formula & case & theory & remark & result \\
\hline
a-SiO2 with a surface OH coverage of 4.1 per nm² & reaction O-H* + AlMe2(OiPr) → O-AlMe2* + iPrOH (AlMe2(OiPr) = isopropoxodimethylaluminium) at a full inhibitor layer of (dimethylamino)trimethylsilane (bound by SiMe3(NMe2) + H* → SiC3H9* + C2H7N; 2.8 per nm²), less one molecule per cell,, cell footprint 1.45 nm² & ωB97M-V//r²SCAN+rVV10 & not checked against measurements; one patch of a glass that a learned potential made; the slab has a lower form & ΔEr for forming the adsorbed products from the non-interacting reactants -1.62 eV; overall reaction energy, separated reactants to separated products -0.91 eV \\
Cu2O(100) with 5.6 bridging OH per nm² (a model of copper's native oxide) & reaction WCl5 → WCl4* + Cl* (with one of the surface's O pulled off it and onto the W, so that the unit has no bond to the surface), 1.43 nm² cell & rev-vdW-DF2//r²SCAN+rVV10 & not checked against measurements; other bonds change too & ΔEr for forming the adsorbed products from the non-interacting reactants -1.98 eV \\
reaction cyclo[CH(SiCl2)CHCHCHCH]* → cyclo[CH(SiCl)CHCHCHCH]* + Cl* on Si-terminated hexagonal MoSi2(10-11) & - & optB88-vdW//rev-vdW-DF2 & not checked against measurements & surface reaction energy ΔE, each adsorbate in its own cell -0.37 eV \\
the reaction Pt(CH2CHCH2)(CH2CCH2)* → Pt(CH2CHCH2)* + CH2CCH2* on Pt(111) & - & RPBE//rev-vdW-DF2 & this method puts whole depositions too far uphill & surface reaction energy ΔE, each adsorbate in its own cell -0.07 eV \\
bare C54-TiSi2(001) & reaction MoO2Cl2 → MoOCl2* + O* at a full inhibitor layer of ethanol (bound by EtOH → C2H5O* + H*; 5.1 per nm²), 1.57 nm² cell & rev-vdW-DF2//r²SCAN+rVV10 & not checked against measurements; the inhibitors move aside, over an unknown barrier; the slab has a lower form & ΔEr for forming the adsorbed products from the non-interacting reactants -1.58 eV \\
Si(111):H (1 H per top Si) & etch step (*Si)Si(OH)3 → *Si(OH) + Si(OH)2(g) (Si(OH)2 leaving), computational cell spanning 1.15 nm² in the surface plane & HSE06-D3(BJ)//r²SCAN+rVV10 & r2SCAN+rVV10 missed its lab check on desorption & energy change on reaction to the separated products 2.36 eV \\
reaction Ir(CH3C(O)CHC(CH2)O)(acac)* → Ir(acac)* + CH3C(O)CHC(CH2)O* on Si-terminated IrSi(011) (axes b < a < c) & acac: acetylacetonate & rev-vdW-DF2 & this method puts whole depositions too far uphill & surface reaction energy ΔE, each adsorbate in its own cell -0.71 eV \\
fragmentation COOH(a) → CO(a) + OH(a) on (10-11)-oriented ε-TaN with nitrogen termination & - & RPBE//rev-vdW-DF2 & not checked against measurements & surface reaction energy ΔE, each adsorbate in its own cell -0.76 eV \\
FSG dielectric (SiOF) with [F] = 7 at.% (Si36F8O68) & reaction Si-O + H2O → Si-OH + H-O of one molecule with one Si-O bond, lowest obtained in a survey of bonds of the same type & PBE0-D3(BJ) on r²SCAN+rVV10 geometries & the same calculation in r2SCAN+rVV10 missed its lab check on reaction energies; the glass is a bond-switching model & reaction energy relative to the gas-phase molecule and the pristine glass (negative = exothermic) -0.37 eV \\
beta-Si3N4 (0001) with 6.0 OH and 6.0 NH groups per nm² & reaction AcOH → OAc* + H* (by O-H scission, opening one of the surface's Si-N bonds; AcOH = acetic acid), cell footprint 1.50 nm² & optB88-vdW//r²SCAN+rVV10 & not checked against measurements; the slab has a lower form & ΔEr for forming the adsorbed products from the non-interacting reactants 0.70 eV \\
reaction Ru(dmpd)* + H* → Ru* + Hdmpd* on Ru(0001) & Hdmpd: 2,4-dimethyl-1,3-pentadiene, dmpd: 2,4-dimethylpentadienyl & optB88-vdW//rev-vdW-DF2 & this method puts whole depositions too far uphill & surface reaction energy ΔE, each adsorbate in its own cell 0.20 eV \\
the reaction N(CH3)2* → CH3NCH2* + H* on Si-terminated TaSi2(10-12) & - & RPBE//rev-vdW-DF2 & not checked against measurements & surface reaction energy ΔE, each adsorbate in its own cell 0.33 eV \\